First-principles data

* SrCaRu2O6 (space group I-42m): WC net spin moment 0.31 μB/atom
* Ni$_2$Pd$_3$Sb$_2$ (space group #72): DFT (PBE) net spin moment 0.00 μB/atom
* ErNbO4 (erbium orthoniobate) (space group I-4m2), +3% biaxial strain in the (001) plane: DFT (PBEsol) net spin moment 0.50 μB/atom
* SrMn2Sb2O7 (space group R32): DFT (r2SCAN) net spin moment 0.67 μB/atom